With at 0 K, r2SCAN, we obtain for KNa<sub>2</sub>Bi<sub>3</sub>F<sub>12</sub> (space group P3, #143) a maximum clamped Pockels coefficient r^S of 26.48 pm/V, a clamped Pockels figure of merit n³r maximised over direction of 133.3 pm/V and a maximum ratio of clamped n³r to the dielectric constant in the field direction of 2.28 pm/V.
Calculations on Ag<sub>3</sub>TaTe<sub>4</sub> (space group P-43m, #215) with r2SCAN+rVV10 yield a frequency of the softest optical mode at the Brillouin-zone center of 34 cm⁻¹ and a highest vibrational frequency of 201 cm⁻¹.
With r2SCAN, we obtain for RbSrBiO<sub>3</sub> (space group P6<sub>3</sub>, #173) (temperature: 300) a phonon thermal conductivity κ<sub>ph</sub> in the direction where it is highest, from the Boltzmann equation with r2SCAN at 300 K of 1.28 W/(m K), a r2SCAN BTE phonon thermal conductivity κ<sub>ph</sub> in the direction of poorest heat conduction at 300 K of 1.04 W/(m K), a lattice thermal conductivity anisotropy ratio κ<sub>max</sub>/κ<sub>min</sub> at 300 K (BTE, r2SCAN) of 1.23, a lattice contribution to the thermal conductivity at 300 K (directional average, single isotope per element, r2SCAN + BTE) of 1.12 W/(m K), a r2SCAN BTE mode-averaged phonon linewidth normalized by frequency at 300 K of 6.0 % and a r2SCAN BTE coherent share of κ<sub>lat</sub> at 300 K of 28 %.
Calculations on Li<sub>3</sub>WO<sub>3</sub>N (space group R3m, #160) with HSE06 yield a calculated bandgap energy of 5.70 eV.
With r2SCAN, we obtain for KBeB3N4 (space group C2) a magnetic moment per atom of 0.00 μB per atom.
With Boltzmann equation in PET-MAD, on a structure that the potential relaxed and DFT didn't, we obtain for Lu6MoO12 (space group R-3) (temperature: 300) an orientationally averaged κ<sub>ph</sub> at T = 300 K from the BTE with MLIP force constants of 2.98 W/(m K), a phonon thermal conductivity in the direction of highest conductivity at 300 K from Boltzmann transport calculations with an ML potential of 4.00 W/(m K), a smallest principal value of the MLIP-based BTE lattice thermal conductivity tensor at 300 K of 2.47 W/(m K), an anisotropy factor κ<sub>lat</sub>(max)/κ<sub>lat</sub>(min) at T = 300 K from the BTE with MLIP force constants of 1.62, a κ<sub>L</sub>,avg (300 K, isotopically pure, BTE, MLIP) of 2.98 W/(m K) and an average phonon linewidth as a percentage of frequency at 300 K from a BTE calculation with a machine learning potential (MLP) of 3.0 %.
Calculations on BaPtP (space group P-6m2, #187) with PBEsol yield a ρ(300 K) for 8 nm × 8 nm wire of 41.4 μΩ-cm.
Calculations on CsICl<sub>2</sub> (space group R-3m, #166) with G0W0 with spin-orbit coupling yield a calculated bandgap energy of 4.66 eV.
With rev-vdW-DF2, we obtain for Cd<sub>3</sub>HfCl<sub>6</sub> (space group C2/m, #12) a calculated bandgap energy of 1.29 eV.
Calculations on LiSrLaCl<sub>6</sub> (space group P3, #143) with r2SCAN+rVV10 yield a formation energy per atom of -2.71 eV atom⁻¹.
Calculations on chalcopyrite-type CuPN<sub>2</sub> with an independent-particle absorption spectrum (r2SCAN, shifted to HSE06's gap) yield an electronic contribution to the relative permittivity at the independent-particle level of 5.37, a long-wavelength birefringence in the independent-particle approximation of 0.019, a static refractive index in the independent-particle approximation of 2.32, an Abbe coefficient of 27.7, a spread of the absorption onset energy E<sub>onset</sub> between polarisations of 0.44 eV and a calculated absorption onset offset E<sub>onset</sub> − E<sub>g</sub> of 0.55 eV.
With r2SCAN, we obtain for Co3AlO6 (space group C2/m) a calculated bandgap energy of 1.54 eV.